[rev-vdW-DF2] (101)-oriented alpha-cristobalite SiO2 with 4.9 Q3 Si-OH surface sites per nm², band of the antisymmetric C-H stretch of CH3 bonded to N (the lower in wavenumber of 2 such; 7 modes per cell) at the reacting site after the step O-H* + Mo(NMe2)4 → O-Mo(NMe2)3* + HNMe2, cell area 1.6 nm² (remark: not checked against measurements; the product may have lower forms): absolute IR intensity A per cell (E-field perpendicular to the surface) = 62 km/mol